First-principles data

According to r2SCAN, a vacant Ga site neighboring a Se dopant on an As site in GaAs (net charge -2 e) (remark: such values missed their lab check, which had only other elements; one k-point can split like atoms by about 0.3 eV) has an initial-state chemical shift of the Ga 2p binding energy with respect to the defect-free host, averaged over 3 atoms located 3.1 Å from the center of the defect of -0.12 eV, an initial-state chemical shift of the Ga 2p binding energy with respect to the defect-free host, averaged over 6 atoms located 4.1 Å from the center of the defect of -0.60 eV and an initial-state chemical shift of the Ga 2p binding energy with respect to the defect-free host, averaged over 3 atoms located 4.9 Å from the center of the defect of -0.62 eV. At the r2SCAN level, an O atom (bonded to 1 In, 1 Ga and 1 Zn; 2.92 Å from the defect) at interstitial H (charge +1; as a hydroxyl; nearest metals Zn at 2.3 Å, Ga at 2.6 Å, Ga at 2.7 Å, In at 2.9 Å and Zn at 2.9 Å) in amorphous multicomponent oxide with In, Ga and Zn cations in a mole ratio of 1:1:4 (remark: not checked against measurements; a learned potential made the glass; without the cell's charged background, about 0.2 eV higher per unit of positive charge; with the core hole its sign may differ) shows an O 1s binding energy shift in the initial-state approximation, relative to the O mean in the pristine film of -0.32 eV and an initial-state contribution to the O 1s binding energy shift, referenced to the same atom with no defect present of 0.13 eV. At the transition-state theory with Eckart tunneling on r²SCAN-D4//ωB97X-D3(BJ) level, the gas-phase formation of WO(SiCl3)Cl3 and SiCl4 from WOCl4 and Si2Cl6 by silylation (remark: not checked against measurements) shows a log10 k_HPL at 100 °C (k in cm³/molecule/s) of -44.5, a log10 k_HPL at 200 °C (k in cm³/molecule/s) of -38.4, a log10 k_HPL at 300 °C (k in cm³/molecule/s) of -34.4 and a log10 k_HPL at 400 °C (k in cm³/molecule/s) of -31.6. At the binary-encounter-Bethe (BEB) theory on G0W0 levels//ωB97X-D3(BJ) level, gaseous CHFCl2 (name: dichlorofluoromethane) (remark: this method missed its lab check) shows a peak total electron-impact ionisation cross-section of 9.58 Å².